Simulation summary

According to r²SCAN, tantalum incorporated on the aluminum sublattice in AlN (remark: the spin is unsure) has a Ta site-projected magnetic moment inside the PAW augmentation sphere, defect charge -1 of 1.41 μ_B.
According to r²SCAN, ZnO (P63mc) with Cd on 6.25% of the Zn sites (2.6×10²¹ cm⁻³) (periodic array of neutral dopants, at the undoped r2SCAN lattice, no spin-orbit coupling) (remark: not checked against measurements) has a host-band free-carrier density normalised to the dopant density of 0.00.
At the r²SCAN+rVV10 level, the reaction O-H* + Mo(PhEt)2 → O-Mo(PhEt)(PhEt·H)* (Mo(PhEt)2 = bis(ethylbenzene)molybdenum) at a full inhibitor layer of acetic acid (bound by AcOH + OH* → C2H3O2* + H2O; 3.4 per nm²), less one molecule per cell, on amorphous SiO2 with 4.1 OH per nm² (1.45 nm² cell) (remark: not checked against measurements; a structure isn't fully relaxed; an unconfirmed saddle; one patch of a glass that a learned potential made; the slab has a lower form) shows an activation energy from the adsorbed state of 2.07 eV.
According to r²SCAN, the N-for-O substitution in amorphous In-Ga oxide with 3 In to every 1 Ga (O site with d(O–Ga) = 2.01 Å and d(O–In) = 2.07, 2.08, 2.28 Å in the defect-free cell) (remark: a learned potential made the glass; not checked against measurements, and a related check on crystals missed; one site in one model) has an incorporation energy of ½N2 into the O vacancy (initial charge 0, final charge -1, Fermi energy at the CBM, negative if exothermic) of 1.04 eV and an incorporation energy of ½N2 into the O vacancy (initial charge +2, final charge -1, Fermi energy at the CBM, negative if exothermic) of 1.86 eV.
According to ωB97M-V/SMD//B3LYP-D4, the aqueous cleavage of the Si-O bond of Si(OH)3-OAs(OH)2 (a cluster model of arsenic-doped oxide) by water (helped by H3PO4) (3 further explicit waters, etchant at 1 mol/L, associative path) (remark: this method missed its lab check) has a complexation free energy at 25 °C (reactant complex minus separated reactants) of 27.7 kJ/mol, a relative Gibbs energy of intermediate 1 (adduct, 25 °C, separated reactants = 0) of 57.2 kJ/mol, a Gibbs free energy of the second transition state (H transfer) relative to the separated reactants at 25 °C of 73.2 kJ/mol, a Gibbs energy ΔG of the 2nd intermediate (addition complex) relative to the infinitely separated reactants at 25 °C of 71.2 kJ/mol, a Gibbs energy ΔG at 25 °C of the third TS referenced to the separated reactants (Si–O bond rupture accompanied by 2 hydrogen transfers) of 73.6 kJ/mol and a Gibbs free energy of the product complex relative to the separated reactants at 25 °C of 26.2 kJ/mol.
At the RPBE//rev-vdW-DF2 level, the (10-10) surface of WAl5 (P6322) (outer planes as cut: Al4/Al3W/Al3W/Al4 at depths of 0.0/1.4/2.8/4.2 Å) (remark: not checked against measurements) shows a work function Φ of 3.7 eV.
At the HSE06 on r²SCAN geometries level, an H atom (of a hydroxyl; nearest O at 0.984 and 1.87 Å; its O has Ga at 1.94 Å (which has 4 O), In at 2.23 Å (6 O), In at 2.36 Å (6 O)) at interstitial H (charge -1; as a hydroxyl; nearest metals Ga at 2.6 Å, In at 2.6 Å, Ga at 2.6 Å, In at 2.7 Å and Ga at 3.1 Å) in non-crystalline In–Ga–Zn oxide with [In]:[Ga]:[Zn] = 2:2:1 (remark: such values missed their lab check, which had only other elements; a learned potential made the glass; it may ionize in a larger cell; metals trap two of the electrons, and in HSE06 such forms are almost never as stable as charge +1) shows a ²H quadrupole coupling C_Q (eQV_zz/h) of 0.241 MHz and a quadrupolar asymmetry parameter ηQ of 0.06.
At the PBEsol on HSE06 geometries level, a Si dangling bond (backed by one Ge, one O and one Si) with P in place of the Si (charge 0; 0.5 Å into the Si0.75Ge0.25 from the Si0.75Ge0.25/SiO2 interface at the channel's upper face; nearest its centre are P at 0.0 Å, O at 1.7 Å and Si at 2.3 Å) in a stack of HfO2/SiO2 on Si0.75Ge0.25(001) strained to Si (remark: atoms' shifts narrowly missed their lab check; one small model of the interface; the alloy is an ordered stand-in) shows an initial-state O 1s XPS shift produced by the defect at a single atomic site 1.7 Å from its center of 0.32 eV, an initial-state Si 2p XPS shift produced by the defect at a single atomic site 2.3 Å from its center of 0.26 eV, an initial-state Ge 2p XPS shift produced by the defect at a single atomic site 2.3 Å from its center of 0.19 eV, an initial-state O 1s XPS shift produced by the defect at a single atomic site 3.0 Å from its center of -0.06 eV, an initial-state Si 2p XPS shift produced by the defect at a single atomic site 3.2 Å from its center of 0.06 eV and an initial-state O 1s XPS shift produced by the defect at a single atomic site 3.3 Å from its center of -0.05 eV.
At the PBE0-D3(BJ)//ωB97X-D3(BJ) level, the gas-phase protolysis CoCp(CO)2 + HCl → CoCl(CO)2 + CpH (remark: the same calculation in ωB97M-V missed its lab check on activation energies) shows a Δ‡H at 298 K (triplet PES, referenced to separated reactants) of 48.4 kJ/mol.
At the optB88-vdW//rev-vdW-DF2 level, CH3 adsorbed on the TiSi2 (131) facet terminated by silicon and titanium (C54 structure, a axis shortest, c axis longest) (remark: the same calculation in rev-vdW-DF2 missed its lab check on binding energies) shows an adsorption free energy in the harmonic approximation at 200 °C and 10 Pa of -1.03 eV, an adsorption free energy in the harmonic approximation at 300 °C and 10 Pa of -0.79 eV and an adsorption free energy in the harmonic approximation at 400 °C and 10 Pa of -0.55 eV.
According to r²SCAN, charge-compensated Al-doped tetragonal Hf0.5Zr0.5O2 (P42/nmc) with Al on 6.25% of cation sites and vacancies on 1.56% of O sites (coherent with the (111) plane of the polar phase at -1% biaxial strain, in its own most stable orientation, one SQS supercell (Hf15Zr15Al2O63)) (remark: the same calculation in r2SCAN+rVV10 missed its lab check; the tetragonal cell is distorted, and is tetragonal only on average) has an orientationally averaged static dielectric constant, clamped cell of 37.0, a clamped static out-of-plane κ for a fourfold axis about 55° to the film normal of 38.1, a lowest principal static dielectric constant at constant strain of 19.5, an ε2^S (static, ε1^S ≤ ε2^S ≤ ε3^S, principal values) of 44.1 and a greatest principal value of the static relative permittivity tensor at zero strain change of 47.5.
According to RPBE//r²SCAN+rVV10, MgO(100), bare before modification, with each of 5.7 O per nm² replaced by 2 Cl (1.41 nm² surface cell) (remark: a rebuilt layer, which a real surface needn't reach) has a modification-induced vacuum level shift, measured against the potential deep inside the slab of 1.89 eV.
At the rev-vdW-DF2 level, solid Zn4(C4H10NO)3(OMe)(Me)4 (C4H10NO has SMILES CCN([O-])CC) (molecular crystal, space group R3, 1 formula unit per primitive cell) (remark: this method missed its lab check on differences between like compounds; melting and decomposition are ignored; this method overstates metal-organics' vapor pressures, on average over tenfold; this functional's sublimation energies depend on the pseudopotentials) shows a log₁₀(P_sat/Pa) at 25 °C of -6.5, a log₁₀(P_sat/Pa) at 150 °C of 0.7, a log₁₀(P_sat/Pa) at 200 °C of 2.5, a log₁₀(P_sat/Pa) at 250 °C of 3.9 and a temperature for a sublimation pressure of 1 Torr of 462 K.
At the LAK on r²SCAN geometries level, SiGe (F-43m) with Ga replacing 1.56% of the Si atoms (3.7×10²⁰ cm⁻³) (atomically ordered alloy, neutral dopants on a regular lattice, r2SCAN cell of the dopant-free crystal, SOC off) (remark: not checked against measurements) shows a band velocity at EF normalised to the undoped value after correction for band folding by the dopant array of 0.97, a Bloch spectral weight of the unfolded band at the Fermi level EF of 91 %, a Ga contribution to the band at the Fermi level of 3.3 % and a site-projected band weight at the Fermi surface (replaced atom, before doping) of 0.6 %.
According to PBEsol + defect scattering theory, niobium incorporated on the aluminum sublattice in RuAl (Pm-3m, cubic) (remark: not checked against measurements) has a dilute-limit defect resistivity per at.% of 4.25 μΩ cm per at.%.
At the optB88-vdW//rev-vdW-DF2 level, CH3CHC(O)CCHCHC(ads) on Ir(111) (remark: the same calculation in rev-vdW-DF2 missed its lab check) shows a formation energy relative to CH4(g), H2O(g) and H2(g) of 6.71 eV.
At the LDA on r²SCAN+rVV10 geometries level, Mg-for-Ga substitution at the (10-10) 180° domain wall of wurtzite-structure GaN (zigzag IDB*, defect charge -1 e, 1 defect/197 Å² of domain wall, wall constrained to stay flat while moving) (remark: not checked against measurements; uncorrected for its images' field, which can attract the wall) shows an energy barrier for the domain wall to step through the defect in the easier direction of 6.464 eV, an Eb (wall step through the defect, harder direction) of 6.664 eV, an overall activation energy for the domain wall to cross the defect, easier direction of 6.840 eV and a maximum cumulative energy rise as the domain wall passes the defect, harder direction of 6.841 eV.
At the HSE06 ΔSCF on r²SCAN geometries level, the O atom (of those within 4 Å) whose 1s level changes most at an O vacancy (charge 0) in non-crystalline In–Ga–Zn oxide with [In]:[Ga]:[Zn] = 2:1:1 (remark: not checked against measurements; a learned potential made the glass; some sites may ionize in a larger cell; some sites include a lasting rearrangement of the glass) shows an average O 1s chemical shift from the mean oxygen binding energy in the defect-free film (27 sites) of -0.09 eV, an O 1s core-level binding energy shift relative to the O average in the defect-free film (minimum over 27 sites) of -0.75 eV, a ΔBE(O 1s) relative to the O mean in the defect-free film (max of 27 sites) of 0.49 eV, an intersite spread in the chemical shift of the O 1s photoelectron binding energy (1σ, 27 sites) of 0.35 eV, a ΔEB(O 1s) averaged over the 4 sites with a first coordination shell of 2 In and 1 Ga, measured from the mean O value in the film without defects of -0.13 eV and a ΔEB(O 1s) relative to the O average in the defect-free film (mean of the 5 sites coordinated to 2 In, 1 Ga and 1 Zn) of 0.09 eV.
At the ωB97M-V//ωB97X-D3(BJ) level, the gas-phase dissociative electron attachment e⁻ + iPr → CMe2 + H⁻ (parent molecule: isopropyl radical) (remark: not checked against measurements; a ground state's spin is unsure) shows a thermochemical threshold at 0 K of 3.54 eV.
At the r²SCAN level, planar-constrained hexagonal h-ZnO with 16.7% of the cations replaced by Na and 16.7% by Al (stress-free, Zn32Na8Al8O48 SQS supercell, one configuration) (remark: not checked against measurements) shows an E − Ewz of 76.9 meV per formula unit.
According to PBE0-D3(BJ)//ωB97X-D3(BJ), the ionizing collision of an electron with a free SO(OH)2 molecule producing S(OH)2 + O⁺ + 2e (parent molecule: sulfurous acid) (remark: not checked against measurements) has a thermochemical threshold at 0 K of 18.75 eV.
According to HSE06 ΔSCF on HSE06+D3(BJ) geometries, an O atom (bonded to 2 Hf at 1.93 to 1.96 Å with an angle of 111°; 1.8 Å into the amorphous HfO2 from the interface) in a stack of non-crystalline HfO2 on top of a single WSe2 monolayer (remark: atoms' shifts narrowly missed their lab check; one small model of the interface) has an EB − ⟨EB⟩ for O 1s (average taken inside the amorphous HfO2) of -0.91 eV.
At the r²SCAN+rVV10 level, the etch step *AlBr + *Br → AlBr2(g) (the Al is an adatom, and takes Br from the terrace) on Al(111) with 3.6 Br per nm² on its terrace (1.10 nm² cell) (remark: not checked against measurements; another form of the site takes a further ligand with no barrier) shows a surface reaction energy before product desorption of -0.44 eV.
At the r²SCAN-D4/SMD//B3LYP-D4 level, the aqueous cleavage of the Zr-O bond of Zr(OH)3-OSi(OH)3 (a cluster model of a silicate of Zr) by acid hydrolysis with H3O⁺ (3 additional explicit water molecules, 1 M etchant, hydrolysis) (remark: this method missed its lab check; the change with temperature is unreliable; the metal has fewer neighbors than in many solids, so may react far more easily than its film; the metal may hold too few waters; ωB97M-V's barriers on metals are below measured ones; forms with a further bridge, which can be much lower, were left out) shows a per-bond log10 TST rate (rate in s⁻¹) for 1 M etchant at T = 80 °C of 4.2 and a per-bond log10 TST rate (rate in s⁻¹) for 1 M etchant at T = 160 °C of 5.6.
At the r²SCAN ΔSCF level, an O atom (bonded to 3 Hf at 2.00 to 2.13 Å; 2.8 Å from the defect's centre; 4.2 Å into the monoclinic HfO2(010) from the electrode's outer plane) at F on O's site (2.0 Å into the monoclinic HfO2(010) from the electrode's outer plane) in a stack of TiN(001)/m-HfO2(010)/TiN(001) stack with 3.7 extra O atoms per nm² (remark: atoms' shifts narrowly missed their lab check; one small model of the interface; the shift's zero is unsure by a few tenths of an eV) shows a BE(O 1s) − mean BE(O 1s in defect-free monoclinic HfO2(010), 3–5.5 Å from the metal) of -0.05 eV.
According to r²SCAN, vacancy-mediated gallium diffusion in TiAl3 (I4/mmm, tetragonal) (replacing aluminum, with an aluminum-site vacancy as its partner) (remark: not checked against measurements) has a vacancy–solute binding energy, positive for attraction of 0.04 eV.
At the rev-vdW-DF2 level, H loss from cyclo[CH(CH3)CH2CH2CH2CH2CH2]* to the surface, giving cyclo[C(CH3)CH2CH2CH2CH2CH2]* + H*, on Mo(110) shows a transition-state C–H bond length for the bond being broken of 1.60 Å, a magnitude of the TS imaginary frequency with the slab atoms held fixed of 893 1/cm, a net QTAIM charge on the adsorbate in the transition state of -0.44 e and a ZPE difference between transition state and initial state of -0.18 eV.
According to r²SCAN, an O atom (neighbours Zn at 2.06 Å (which has 4 O), Zn at 2.15 Å (5 O), In at 2.18 Å (6 O), In at 2.28 Å (5 O); 2.84 Å from the defect) at an O vacancy (charge +1; the missing O was bonded to 2 In and 1 Zn; nearest metals In at 1.9 Å, In at 2.0 Å, Zn at 2.1 Å, Zn at 3.4 Å and Zn at 3.4 Å) in amorphous ternary oxide containing indium and zinc in a mole ratio of 1 to 1 (remark: not checked against measurements; a learned potential made the glass; it may ionize in a larger cell; this form is never the stable one in HSE06) has an isotropic component of the ¹⁷O hyperfine tensor of -73.0 MHz, a smallest-magnitude principal value of the ¹⁷O hyperfine tensor of -60.0 MHz, an intermediate-magnitude principal value of the ¹⁷O hyperfine tensor of -61.0 MHz and a principal ¹⁷O HFCC (largest in magnitude) of -97.0 MHz.
According to B2GP-PLYP-D3(BJ)//ωB97X-D3(BJ), the gas-phase ion-pair formation e⁻ + GeMe2I2 → GeMeI2⁻ + CH3⁺ + e⁻ (remark: not checked against measurements) has a thermochemical threshold at 0 K of 9.91 eV.
According to HSE06 on r²SCAN geometries, a Ga atom (bonded to 4 O at 1.81 to 1.89 Å) (the 2nd highest in coupling of 3 such) in amorphous InGaZnO4 of low density (5.24 g/cm³) (defect-free, quenched sample 1) (remark: such values missed their lab check; a learned potential made the glass) has a gallium-71 quadrupolar coupling C_Q of 14.5 MHz.
At the optB88-vdW//rev-vdW-DF2 level, the reaction CH3OH* → CH3* + OH* on Rh(211) (remark: the same calculation in rev-vdW-DF2 missed its lab check; a lower path, on which other bonds change too, may exist) shows an activation energy (Ea) relative to the adsorbed reactant state of 1.34 eV and a TS energy vs. gas-phase reactant of 0.48 eV.
According to scalar-relativistic r²SCAN, an isolated neutral Si–Zn atom pair (lowest unrestricted SCF solution located) (remark: spin-contaminated, so the true ground state's may differ) has a net number of unpaired electrons at 0.2 Å of 0.00, a net number of unpaired electrons at 0.6 Å of 0.00 and a net number of unpaired electrons at 0.7 Å of 0.00.